First-principles data

According to DFT-PBE, fcc Cd(111) surface (thickness t = 12.6 Å) has a WF of 3.99 eV. Experiment gives Cd (P63/mmc) a work function of 4 eV (photoelectric).